cubic HfC (space group #225), Sn diffusion via vacancies, C-site substitutional–vacancy pair, vacancy also on the C site
functional: optB86b-vdW on r²SCAN geometries
remark: not checked against measurements; activation energies built on it missed their lab check
migration energy for three-dimensional diffusion: 3.57 eV
highest saddle-point energy for solute jumps, relative to the most stable solute–vacancy pair: 2.73 eV

ZrC (space group Fm-3m), Cr migration by the interstitial mechanism
functional: RPBE on r²SCAN geometries
remark: not checked against measurements
migration energy for three-dimensional diffusion: 1.27 eV
solution energy at the highest saddle point, relative to bulk Cr: 7.15 eV

diffusion of the pair of substitutional W and a vacancy on Al sites along the Σ5 (310)[001] symmetric tilt grain boundary in L12 Al3Sc
functional: DFT (PBEsol)
remark: not checked against measurements
ΔEm ([001]): 2.86 eV
ΔEm ([13̄0]): 4.14 eV
lowest-direction migration energy relative to bulk: 0.63 eV
migration barrier in the easiest direction minus the bulk's, plus the segregation energy: -1.83 eV

theta-Al₂O₃, interstitial Pt diffusion, path: the lowest for long-range travel along one line, charge 0
functional: hybrid DFT (HSE06)
remark: not checked against measurements
migration energy: 0.96 eV
activation volume for migration (positive when the barrier increases with pressure): 2.0 Å3
biaxial strain sensitivity of the activation energy for migration, (001) plane, tension positive: -46 meV/%
strain derivative of the migration barrier for uniaxial stress along [100] (tensile strain positive): -15 meV/%

diffusion of the O vacancy along the Σ13 (510)[001] symmetric tilt grain boundary in rock-salt MgO, charge +2
functional: DD-PBE0
remark: the same calculation in r2SCAN missed its lab check; no finite-size charge correction
ΔEm ([001]): 1.51 eV
ΔEm ([15̄0]): 2.35 eV
lowest-direction migration energy relative to bulk: -0.71 eV

CuAu-type InGaAs₂, interstitial Br diffusion, an ordered alloy, path: the lowest for long-range travel within one plane, charge -1
functional: hybrid DFT (HSE06)
remark: not checked against measurements
migration energy: 0.94 eV
activation volume for migration (positive when the barrier increases with pressure): 8.0 Å3
biaxial strain sensitivity of the activation energy for migration, (001) plane, tension positive: -61 meV/%
smallest (signed) strain coefficient of the migration barrier over all orientations, uniaxial tension along tetragonal [100]: -100 meV/%
highest slope of migration energy versus tensile strain among orientations, uniaxial stress along [100] (tetragonal axes): 40 meV/%

cubic RhAl (space group #221), Sb diffusion via vacancies, Al-site substitutional–vacancy pair, vacancy also on the Al site
functional: DFT (r2SCAN)
remark: not checked against measurements; an upper bound; activation energies built on it missed their lab check
migration energy for three-dimensional diffusion: 2.35 eV
highest saddle-point energy for solute jumps, relative to the most stable solute–vacancy pair: 2.33 eV

cubic PtAl₂ (space group #225), Zn diffusion via vacancies, Al-site substitutional–vacancy pair, vacancy also on the Al site
functional: DFT (r2SCAN)
remark: not checked against measurements; activation energies built on it missed their lab check
migration energy for three-dimensional diffusion: 1.01 eV
highest saddle-point energy for solute jumps, relative to the most stable solute–vacancy pair: 0.68 eV

MoP (space group P-6m2), Au migration by the vacancy mechanism, on Mo's site, paired with a vacancy of Mo
functional: DFT (r2SCAN)
remark: not checked against measurements; a structure wasn't relaxed in its final electronic state; a saddle isn't fully relaxed; activation energies built on it missed their lab check
activation energy for migration within the (001) plane: 3.86 eV
upper bound on the migration barrier for three-dimensional diffusion: 5.49 eV
highest saddle-point energy for solute jumps, relative to the most stable solute–vacancy pair: 0.26 eV

Ti2N (space group P42/mnm), Cd migration by the vacancy mechanism, on Ti's site, paired with a vacancy of Ti
functional: PBEsol on r²SCAN geometries
remark: not checked against measurements; activation energies built on it missed their lab check
migration barrier Em (∥ [001]): 2.55 eV
upper bound on the migration barrier for three-dimensional diffusion: 2.55 eV
highest saddle-point energy for solute jumps, relative to the most stable solute–vacancy pair: 0.88 eV

diffusion of the pair of substitutional S and a vacancy on Si sites in bulk C54 TiSi2
functional: RPBE
remark: the same calculation in r2SCAN missed its lab check
Em: 0.89 eV

hexagonal Os (space group #194), Sc diffusion via vacancies, Os-site substitutional–vacancy pair, vacancy also on the Os site
functional: PBEsol on r²SCAN geometries
remark: not checked against measurements
activation energy for migration within the (001) plane: 3.18 eV
upper bound on the migration barrier for three-dimensional diffusion: 3.29 eV
highest saddle-point energy for solute jumps, relative to the most stable solute–vacancy pair: 1.11 eV
Eb(solute–vacancy), with Eb > 0 for attraction: 0.38 eV

NbN (space group P-6m2), Ni migration by the vacancy mechanism, on N's site, paired with a vacancy of N
functional: DFT (r2SCAN)
remark: not checked against measurements; activation energies built on it missed their lab check
activation energy for migration within the (001) plane: 2.81 eV
upper bound on the migration barrier for three-dimensional diffusion: 5.54 eV
highest saddle-point energy for solute jumps, relative to the most stable solute–vacancy pair: 0.26 eV

orthorhombic MoN (space group #62), Ir diffusion via vacancies, replacing molybdenum, paired with a molybdenum vacancy, with b < c < a
functional: RPBE on r²SCAN geometries
remark: not checked against measurements; the perfect host can distort, which makes this less sure; activation energies built on it missed their lab check
migration barrier Em (∥ [010]): 2.77 eV
upper bound on the migration barrier for three-dimensional diffusion: 2.86 eV
highest saddle-point energy for solute jumps, relative to the most stable solute–vacancy pair: 1.74 eV

orthorhombic TiSi (space group #62), Hf diffusion via vacancies, replacing titanium, paired with a titanium vacancy, with b < c < a
functional: optB86b-vdW on r²SCAN geometries
remark: not checked against measurements; activation energies built on it missed their lab check
migration barrier Em (∥ [010]): 3.42 eV
upper bound on the migration barrier for three-dimensional diffusion: 3.95 eV
highest saddle-point energy for solute jumps, relative to the most stable solute–vacancy pair: 3.21 eV

zircon-type HfSiO₄, interstitial Ni diffusion, path: the lowest for long-range travel along one line, charge +2
functional: hybrid DFT (HSE06)
remark: not checked against measurements
migration energy: 0.76 eV
activation volume for migration (positive when the barrier increases with pressure): 2.4 Å3

RuTi (space group Pm-3m), In migration by the vacancy mechanism, on Ti's site, paired with a vacancy of Ti
functional: RPBE on r²SCAN geometries
remark: not checked against measurements; an upper bound; activation energies built on it missed their lab check
migration energy for three-dimensional diffusion: 2.40 eV
highest saddle-point energy for solute jumps, relative to the most stable solute–vacancy pair: 2.16 eV

trigonal Ta₂N (space group #162), Cd diffusion via vacancies, Ta-site substitutional–vacancy pair, vacancy also on the Ta site
functional: DFT (r2SCAN)
remark: not checked against measurements; activation energies built on it missed their lab check
activation energy for migration within the (001) plane: 3.95 eV
upper bound on the migration barrier for three-dimensional diffusion: 4.60 eV
highest saddle-point energy for solute jumps, relative to the most stable solute–vacancy pair: 0.95 eV

Ir (space group Fm-3m), Rh migration by the vacancy mechanism, on Ir's site, paired with a vacancy of Ir
functional: RPBE on r²SCAN geometries
remark: not checked against measurements
migration energy for three-dimensional diffusion: 2.44 eV
highest saddle-point energy for solute jumps, relative to the most stable solute–vacancy pair: 2.11 eV
Eb(solute–vacancy), with Eb > 0 for attraction: 0.01 eV

Zr (space group P63/mmc), Sc migration by the vacancy mechanism, on Zr's site, paired with a vacancy of Zr
functional: RPBE on r²SCAN geometries
remark: not checked against measurements
activation energy for migration within the (001) plane: 0.67 eV
upper bound on the migration barrier for three-dimensional diffusion: 0.71 eV
highest saddle-point energy for solute jumps, relative to the most stable solute–vacancy pair: 0.67 eV
Eb(solute–vacancy), with Eb > 0 for attraction: 0.00 eV

hexagonal Ti₂AlC (space group #194), Ge diffusion via vacancies, Al-site substitutional–vacancy pair, vacancy also on the Al site
functional: DFT (r2SCAN)
remark: not checked against measurements; activation energies built on it missed their lab check
activation energy for migration within the (001) plane: 0.93 eV
highest saddle-point energy for solute jumps, relative to the most stable solute–vacancy pair: 0.66 eV

tetragonal Ta₄N₃ (space group #139), interstitial Ru diffusion, rock-salt (B1) derivative with ordered vacancies
functional: optB86b-vdW on r²SCAN geometries
remark: not checked against measurements; a lower path may be missing
activation energy for migration within the (001) plane: 2.95 eV
migration energy for three-dimensional diffusion: 3.62 eV
solution energy at the highest saddle point, relative to bulk Ru: 8.70 eV

diffusion of the pair of substitutional Cu and a vacancy on Si sites along the (114)[1-10] symmetric tilt grain boundary in C11b MoSi2
functional: DFT (r2SCAN)
remark: not checked against measurements
ΔEm ([11̄0]): 1.69 eV
ΔEm ([221̄]): 3.89 eV
lowest-direction migration energy relative to bulk: 1.10 eV
migration barrier in the easiest direction minus the bulk's, plus the segregation energy: -2.66 eV

hexagonal Ti (space group #194), Li diffusion via vacancies, Ti-site substitutional–vacancy pair, vacancy also on the Ti site
functional: PBEsol on r²SCAN geometries
remark: not checked against measurements; a structure wasn't relaxed in its final electronic state
activation energy for migration within the (001) plane: 0.49 eV
upper bound on the migration barrier for three-dimensional diffusion: 0.61 eV
highest saddle-point energy for solute jumps, relative to the most stable solute–vacancy pair: 0.46 eV
Eb(solute–vacancy), with Eb > 0 for attraction: 0.10 eV

orthorhombic ZrSi₂ (space group #63), V_Zr migration, self-diffusion, c the shortest and b the longest axis
functional: DFT (r2SCAN)
remark: not checked against measurements; a lower path may be missing; activation energies built on it missed their lab check
activation energy for migration within the (010) plane: 5.25 eV
upper bound on the migration barrier for three-dimensional diffusion: 5.39 eV

tetragonal Ru₂Al₃ (space group #139), Fe diffusion via vacancies, Al-site substitutional–vacancy pair, vacancy also on the Al site
functional: DFT (r2SCAN)
remark: not checked against measurements; an upper bound; activation energies built on it missed their lab check
activation energy for migration within the (001) plane: 0.90 eV
upper bound on the migration barrier for three-dimensional diffusion: 3.44 eV
highest saddle-point energy for solute jumps, relative to the most stable solute–vacancy pair: 0.64 eV

hexagonal HfB₂ (space group #191), Sc diffusion via vacancies, Hf-site substitutional–vacancy pair, vacancy also on the Hf site
functional: PBEsol on r²SCAN geometries
remark: not checked against measurements; activation energies built on it missed their lab check
activation energy for migration within the (001) plane: 6.54 eV
upper bound on the migration barrier for three-dimensional diffusion: 9.10 eV
highest saddle-point energy for solute jumps, relative to the most stable solute–vacancy pair: 5.34 eV

cubic RuAl (space group #221), Cr diffusion via vacancies, Ru-site substitutional–vacancy pair, vacancy also on the Ru site
functional: RPBE on r²SCAN geometries
remark: not checked against measurements; an upper bound; activation energies built on it missed their lab check
migration energy for three-dimensional diffusion: 2.04 eV
highest saddle-point energy for solute jumps, relative to the most stable solute–vacancy pair: 1.85 eV

NbSi2 (space group P6222), Mn migration by the interstitial mechanism
functional: optB86b-vdW on r²SCAN geometries
remark: not checked against measurements
migration barrier Em (∥ [001]): 1.91 eV
migration energy for three-dimensional diffusion: 2.31 eV
solution energy at the highest saddle point, relative to bulk Mn: 3.66 eV

tetragonal WSi₂ (space group #139), Sb diffusion via vacancies, Si-site substitutional–vacancy pair, vacancy also on the Si site
functional: DFT (r2SCAN)
remark: not checked against measurements; activation energies built on it missed their lab check
activation energy for migration within the (001) plane: 1.08 eV
upper bound on the migration barrier for three-dimensional diffusion: 2.00 eV
highest saddle-point energy for solute jumps, relative to the most stable solute–vacancy pair: 0.98 eV

argutite (GeO₂), diffusion of O-site S via O vacancies, path: the lowest for long-range travel within one plane, charge +2
functional: hybrid DFT (HSE06)
remark: not checked against measurements
migration energy: 2.20 eV

trigonal Ta₂C (space group #164), interstitial Cd diffusion
functional: PBEsol on r²SCAN geometries
remark: not checked against measurements
activation energy for migration within the (001) plane: 3.52 eV
upper bound on the migration barrier for three-dimensional diffusion: 4.32 eV
solution energy at the highest saddle point, relative to bulk Cd: 11.60 eV
energy of the true interstitial relative to the lowest-energy configuration, in which it occupies a host site: 0.67 eV
Em for the direct interstitial mechanism, solute never residing on a host site: 3.12 eV